Relaxed structures from a DFT study of Al on Ga's site in GaN (P63mc)

They can include metastable forms, forms that only their symmetry keeps from distorting, and reference structures, such as a clean host or a free molecule. Many lattices were held, and may come from another functional. Learned potentials proposed many of the starting structures, and made any amorphous part.

A supercell with the defect (1 Al, 35 Ga and 36 N atoms), relaxed in r2SCAN:
72
Lattice="-7.9599 2.7574 5.1846 7.9599 -2.7574 5.1846 4.7759 8.2721 5.1846" pbc="T T T"
N -0.001 1.837 1.953
Ga -1.594 0.919 2.592
Ga 1.592 0.911 2.582
N 6.367 -1.838 4.545
N -1.599 0.92 4.547
N 1.591 0.918 4.538
N 4.775 0.919 4.548
N -3.184 3.677 4.545
N 0.002 3.676 4.547
N 3.189 3.682 4.547
Ga 4.773 -0.921 5.185
Ga -3.196 1.838 5.183
Ga -0.002 1.836 5.184
Ga 3.182 1.839 5.184
Ga 6.37 1.835 5.184
Ga -1.592 4.594 5.185
Ga 1.593 4.597 5.186
Ga 4.782 4.603 5.183
Ga 3.196 7.352 5.183
N 4.771 -0.921 7.141
N -3.185 1.838 7.137
N 0.003 1.835 7.14
N 3.179 1.836 7.141
N 6.368 1.837 7.138
N -4.776 4.596 7.138
N -1.591 4.595 7.139
N 1.592 4.597 7.139
N 4.776 4.594 7.138
N 7.96 4.596 7.138
N 0.001 7.357 7.14
N 3.185 7.353 7.137
N 6.368 7.353 7.08
Ga -1.593 0.92 7.776
Ga 1.592 0.914 7.787
Ga 4.775 0.92 7.776
Ga 7.961 0.918 7.777
Ga -3.184 3.677 7.778
Ga 0.002 3.675 7.777
Ga 3.184 3.677 7.778
Ga 6.369 3.676 7.777
Ga 9.553 3.678 7.777
Ga -4.776 6.434 7.777
Ga -1.59 6.434 7.776
Ga 1.593 6.437 7.777
Ga 4.784 6.438 7.766
Ga 7.953 6.439 7.767
Ga -0.005 9.194 7.787
N 1.592 0.869 9.748
N 0.003 3.67 9.731
N 3.182 3.672 9.732
N 6.37 3.677 9.732
N 9.559 3.679 9.732
N -1.589 6.432 9.73
N 1.589 6.439 9.732
N 4.777 6.434 9.722
N 7.957 6.436 9.722
N -3.14 9.215 9.748
N -0.044 9.216 9.748
Ga 0.005 1.828 10.368
Ga 3.177 1.829 10.368
Ga 1.59 4.597 10.37
Ga 4.775 4.595 10.369
Ga 7.963 4.599 10.368
Ga -0.005 7.362 10.368
Ga 3.185 7.352 10.369
Ga 6.367 7.352 10.368
Al -1.592 10.11 10.365
N 1.592 4.596 12.323
N 4.776 4.599 12.325
N 3.188 7.351 12.325
N 6.367 7.352 12.318
Ga 4.781 6.436 12.972

A supercell with the defect (1 Al, 35 Ga and 36 N atoms), relaxed in HSE06:
72
Lattice="-7.9599 2.7574 5.1846 7.9599 -2.7574 5.1846 4.7759 8.2721 5.1846" pbc="T T T"
N -0.002 1.837 1.954
Ga -1.594 0.919 2.592
Ga 1.592 0.912 2.581
N 6.367 -1.837 4.546
N -1.599 0.92 4.548
N 1.591 0.918 4.538
N 4.775 0.919 4.548
N -3.184 3.678 4.545
N 0.001 3.676 4.548
N 3.189 3.682 4.548
Ga 4.773 -0.921 5.183
Ga -3.195 1.838 5.183
Ga -0.002 1.836 5.183
Ga 3.182 1.839 5.184
Ga 6.369 1.835 5.184
Ga -1.592 4.595 5.184
Ga 1.593 4.596 5.185
Ga 4.782 4.603 5.184
Ga 3.195 7.353 5.183
N 4.771 -0.921 7.141
N -3.184 1.838 7.138
N 0.002 1.835 7.141
N 3.18 1.837 7.141
N 6.368 1.837 7.139
N -4.776 4.596 7.139
N -1.591 4.595 7.139
N 1.592 4.597 7.14
N 4.777 4.594 7.139
N 7.961 4.595 7.139
N 0.001 7.357 7.141
N 3.185 7.353 7.138
N 6.368 7.353 7.087
Ga -1.593 0.92 7.776
Ga 1.592 0.914 7.785
Ga 4.775 0.919 7.776
Ga 7.961 0.918 7.777
Ga -3.183 3.677 7.777
Ga 0.002 3.675 7.776
Ga 3.185 3.677 7.777
Ga 6.369 3.676 7.777
Ga 9.554 3.678 7.777
Ga -4.775 6.435 7.776
Ga -1.591 6.434 7.776
Ga 1.593 6.436 7.777
Ga 4.783 6.437 7.766
Ga 7.954 6.438 7.766
Ga -0.005 9.194 7.786
N 1.592 0.874 9.747
N 0.003 3.67 9.731
N 3.182 3.672 9.732
N 6.37 3.677 9.733
N 9.559 3.679 9.732
N -1.59 6.432 9.731
N 1.589 6.439 9.732
N 4.777 6.434 9.723
N 7.957 6.436 9.722
N -3.144 9.213 9.747
N -0.039 9.214 9.747
Ga 0.004 1.828 10.368
Ga 3.178 1.83 10.368
Ga 1.59 4.596 10.369
Ga 4.775 4.595 10.368
Ga 7.963 4.598 10.368
Ga -0.005 7.361 10.368
Ga 3.185 7.352 10.369
Ga 6.367 7.353 10.366
Al -1.592 10.11 10.365
N 1.592 4.596 12.324
N 4.776 4.599 12.326
N 3.188 7.351 12.326
N 6.367 7.353 12.318
Ga 4.781 6.437 12.97

A supercell with the defect (1 Al, 35 Ga and 36 N atoms), relaxed in PBEsol:
72
Lattice="-7.9599 2.7574 5.1846 7.9599 -2.7574 5.1846 4.7759 8.2721 5.1846" pbc="T T T"
N -0.001 1.837 1.953
Ga -1.593 0.92 2.592
Ga 1.592 0.913 2.584
N 6.367 -1.838 4.545
N -1.598 0.92 4.547
N 1.591 0.918 4.539
N 4.775 0.919 4.547
N -3.184 3.677 4.545
N 0.001 3.676 4.547
N 3.188 3.681 4.547
Ga 4.773 -0.921 5.184
Ga -3.194 1.837 5.184
Ga -0.002 1.835 5.184
Ga 3.182 1.839 5.184
Ga 6.369 1.835 5.185
Ga -1.593 4.594 5.185
Ga 1.593 4.596 5.185
Ga 4.781 4.602 5.184
Ga 3.193 7.352 5.184
N 4.772 -0.921 7.14
N -3.184 1.838 7.137
N 0.002 1.835 7.14
N 3.18 1.837 7.14
N 6.368 1.837 7.138
N -4.776 4.596 7.138
N -1.591 4.595 7.138
N 1.592 4.596 7.139
N 4.777 4.595 7.138
N 7.961 4.595 7.138
N 0.001 7.356 7.14
N 3.185 7.353 7.137
N 6.368 7.353 7.089
Ga -1.593 0.92 7.777
Ga 1.592 0.916 7.786
Ga 4.776 0.92 7.776
Ga 7.961 0.918 7.777
Ga -3.183 3.677 7.777
Ga 0.002 3.676 7.777
Ga 3.185 3.678 7.778
Ga 6.369 3.676 7.777
Ga 9.553 3.678 7.777
Ga -4.775 6.435 7.777
Ga -1.59 6.434 7.777
Ga 1.594 6.436 7.777
Ga 4.783 6.438 7.768
Ga 7.954 6.438 7.768
Ga -0.004 9.194 7.786
N 1.591 0.877 9.746
N 0.003 3.671 9.73
N 3.183 3.673 9.732
N 6.37 3.677 9.732
N 9.558 3.678 9.731
N -1.59 6.433 9.73
N 1.59 6.438 9.731
N 4.777 6.434 9.723
N 7.958 6.436 9.723
N -3.148 9.212 9.745
N -0.036 9.212 9.746
Ga 0.004 1.83 10.368
Ga 3.178 1.83 10.369
Ga 1.59 4.596 10.37
Ga 4.775 4.595 10.369
Ga 7.962 4.598 10.369
Ga -0.004 7.36 10.369
Ga 3.185 7.351 10.369
Ga 6.367 7.352 10.368
Al -1.592 10.11 10.365
N 1.592 4.596 12.323
N 4.776 4.599 12.325
N 3.187 7.351 12.325
N 6.368 7.353 12.319
Ga 4.78 6.437 12.971

A supercell with the defect (1 Al, 35 Ga and 36 N atoms), relaxed in RPBE:
72
Lattice="-7.9599 2.7574 5.1846 7.9599 -2.7574 5.1846 4.7759 8.2721 5.1846" pbc="T T T"
N -0.001 1.837 1.953
Ga -1.594 0.919 2.592
Ga 1.592 0.911 2.581
N 6.366 -1.838 4.545
N -1.6 0.92 4.547
N 1.591 0.918 4.537
N 4.775 0.919 4.548
N -3.184 3.678 4.545
N 0.002 3.676 4.547
N 3.189 3.682 4.547
Ga 4.772 -0.921 5.184
Ga -3.197 1.838 5.183
Ga -0.002 1.835 5.184
Ga 3.181 1.839 5.184
Ga 6.37 1.835 5.184
Ga -1.593 4.594 5.185
Ga 1.593 4.596 5.186
Ga 4.783 4.604 5.184
Ga 3.196 7.352 5.183
N 4.771 -0.922 7.141
N -3.184 1.838 7.137
N 0.003 1.835 7.14
N 3.179 1.837 7.141
N 6.368 1.837 7.138
N -4.776 4.596 7.138
N -1.591 4.595 7.139
N 1.592 4.597 7.139
N 4.777 4.595 7.138
N 7.961 4.595 7.138
N 0.001 7.358 7.14
N 3.185 7.353 7.137
N 6.368 7.353 7.078
Ga -1.593 0.92 7.776
Ga 1.592 0.914 7.788
Ga 4.776 0.92 7.776
Ga 7.961 0.918 7.777
Ga -3.183 3.677 7.778
Ga 0.002 3.675 7.777
Ga 3.185 3.678 7.778
Ga 6.37 3.676 7.777
Ga 9.554 3.678 7.777
Ga -4.775 6.435 7.777
Ga -1.59 6.434 7.776
Ga 1.594 6.436 7.777
Ga 4.785 6.439 7.766
Ga 7.953 6.439 7.766
Ga -0.005 9.195 7.789
N 1.591 0.867 9.749
N 0.003 3.669 9.731
N 3.182 3.672 9.732
N 6.371 3.677 9.732
N 9.56 3.679 9.732
N -1.589 6.432 9.73
N 1.589 6.44 9.732
N 4.777 6.434 9.721
N 7.957 6.436 9.721
N -3.138 9.217 9.749
N -0.046 9.217 9.749
Ga 0.005 1.827 10.368
Ga 3.176 1.829 10.368
Ga 1.59 4.597 10.37
Ga 4.775 4.595 10.369
Ga 7.963 4.599 10.369
Ga -0.005 7.363 10.368
Ga 3.185 7.351 10.369
Ga 6.367 7.353 10.368
Al -1.592 10.11 10.365
N 1.592 4.596 12.323
N 4.776 4.599 12.325
N 3.188 7.35 12.325
N 6.367 7.353 12.318
Ga 4.782 6.437 12.973
